{"formula": "one sulfur atom introduced into the amorphous WN structure", "case": "in one cell, at the most stable site, with nearby atoms W 2.34, W 2.44, W 2.53 Å away", "xc": "r²SCAN", "remark": "a learned potential made the glass", "frequency of the lowest of three localized S vibrations with the host held fixed [cm⁻¹]": 231, "frequency of the second-lowest of the three sulfur vibrational modes with the host held fixed [cm⁻¹]": 322, "S vibrational frequency (frozen host, highest of three modes) [cm⁻¹]": 383}